When cubic B1 Ru6 Ti2 [Fm-3m] is calculated with rVV10, the formation enthalpy is -0.29 eV/atom.